Calculated properties

low-density a-InGaZnO4 (ρ = 4.75 g/cm³), In atom (with a share of the trapped electrons; neighbours O at 2.12, 2.18 and 2.18 Å; nearest metal Zn at 2.49 Å; 4.74 Å from the defect) at interstitial H (charge -1; as a hydroxyl; nearest metals Zn at 2.4 Å, In at 2.7 Å, In at 2.8 Å, Zn at 2.9 Å and In at 2.9 Å) by LAK ΔSCF on r²SCAN geometries (remark: not checked against measurements; a learned potential made the glass; metals trap two of the electrons, and in HSE06 such forms are almost never as stable as charge +1; includes a lasting rearrangement of the glass; without the cell's charged background, about 0.2 eV higher per unit of positive charge) -> E_B(In 3d) − ⟨E_B(In 3d, defect-free film)⟩ -0.37 eV
a-In2O3, In atom (neighbours O at 2.12, 2.15, 2.30, 2.33, 2.39 and 2.54 Å; H at 1.84 Å; nearest metal In at 3.14 Å; 1.84 Å from the defect) at an O vacancy holding two H (charge 0; as two H on metals; the missing O was bonded to 4 In; nearest metals In at 2.0 Å, In at 2.2 Å, In at 2.3 Å, In at 2.6 Å and In at 3.7 Å) by HSE06 ΔSCF on r²SCAN geometries (remark: not checked against measurements; a learned potential made the glass) -> E_B(In 3d) − ⟨E_B(In 3d, defect-free film)⟩ 0.25 eV
amorphous In-Ga mixed oxide with a molar In-to-Ga ratio of 3:1, In atom (with a share of the trapped electrons; neighbours O at 2.19, 2.20, 2.25, 2.27 and 2.29 Å; nearest metal In at 3.04 Å; 1.97 Å from the defect) at an O vacancy (charge 0; the missing O was bonded to 3 In; nearest metals In at 1.7 Å, In at 2.0 Å, In at 2.1 Å, In at 3.7 Å and In at 3.7 Å) by LAK ΔSCF on r²SCAN geometries (remark: not checked against measurements; a learned potential made the glass; the structure isn't a minimum in HSE06; it may ionize in a larger cell) -> E_B(In 3d) − ⟨E_B(In 3d, defect-free film)⟩ -0.34 eV
amorphous In-Ga mixed oxide with a molar In-to-Ga ratio of 1:1, In atom (neighbours O at 2.04, 2.06, 2.09 and 2.23 Å; H at 1.87 Å; nearest metal Ga at 3.00 Å; 1.87 Å from the defect) at an O vacancy holding one H (charge +1; as H on metal; the missing O was bonded to 3 In; nearest metals In at 2.0 Å, In at 2.1 Å, In at 2.5 Å, Ga at 3.2 Å and In at 3.5 Å) by r²SCAN ΔSCF (remark: not checked against measurements; a learned potential made the glass; without the cell's charged background, about 0.2 eV higher per unit of positive charge) -> E_B(In 3d) − ⟨E_B(In 3d, defect-free film)⟩ 0.14 eV